DFT results

PBEsol predicts that MnFePt2Ni4 [P-4m2] (2 + 2 superlattice) has a magnetic moment of 1.0 μB/atom. HISS gives GdErB3C2 [Amm2] (1 + 1 superlattice) a magnetic moment of 1.5 μB/atom. HSE06 predicts that Sc₂AgMg [Cmcm, No. 63] has a calculated VBM–CBM gap of 0.0 eV. PBEsol predicts that B19 WIr has an average DOS within approximately ±0.4 eV of the Fermi level of 0.630 states/eV per atom. HSE06 predicts that BaSrOTe [P4/nmm] (1 + 1 superlattice) has an effective mass of electrons of 0.36 mₑ. rigid-ion Morse (force field) predicts that CaMnO2 [Pmmm] (3 + 3 superlattice) has a cell volume per atom of 12 Å³ per atom. PET-OMat-S (machine-learned potential) gives RbKAuP [Ama2, No. 40] a formation energy per atom of -0.5 eV/atom. r2SCAN gives BaPbZn2Sb2F2 [P21/m] (2 + 2 superlattice) a D_calc of 6.735 g/cm³, an average nearest-neighbour interatomic distance of 2.598 Å, a unit-cell edge length a of 8.722 Å, a lattice parameter b of 4.373 Å, a unit cell dimension c of 9.796 Å and a conventional unit cell angle β of 92.70 deg.